r²SCAN predicts that the 14 O atoms (those within 4 Å of the defect) at an O vacancy holding one H (charge -1; as H on metal; the missing O was bonded to 1 In, 1 Ga and 1 Zn; nearest metals In at 1.9 Å, Ga at 2.1 Å, Zn at 2.1 Å, Ga at 2.8 Å and Ga at 3.2 Å) in amorphous InGaZnO4 (remark: not checked against measurements; a learned potential made the glass; it may ionize in a larger cell; metals trap two of the electrons, and in HSE06 such forms are almost never as stable as charge +1; without the cell's charged background, about 0.2 eV higher per unit of positive charge) has a mean initial-state ΔE$_B$(O 1s) relative to the same atoms with no defect of -0.04 eV.